[DFT-PBEsol] (11-20) Nb2CP MAX phase surface, 8.2 Å thick film: work function φ = 4.13 eV
[DFT-r2SCAN] (1 0 0) RuNiLaGe2 surface (I-4m2), 10.2 Å thick film: work function φ = 3.66 eV
[DFT-HSE06] RhAs (Pnma), (100) surface, 5.6 Å film: work function φ = 5.05 eV
[DFT-HSE06] (1 1 0) CrTa8 surface (I4/mmm), 13.8 Å thick film: work function φ = 4.98 eV
[DFT-HSE06] (0 0 1) Al7NiTi4 surface (Immm), 18.0 Å thick film: work function φ = 4.29 eV
[DFT-PBEsol] Rb3AuSn4 (Pmmn), (001) surface, 13.1 Å film (remark: doubtful): work function φ = 3.05 eV
[DFT-r2SCAN] IrCo2Al, (110) film, about 7 Å thick, with Ga for the outermost Al (remark: doubtful): work function φ = 4.67 eV
[DFT-r2SCAN] (1 1 0) Zn4VTi surface (P4/mmm), 3.8 Å thick film (remark: doubtful): work function φ = 4.18 eV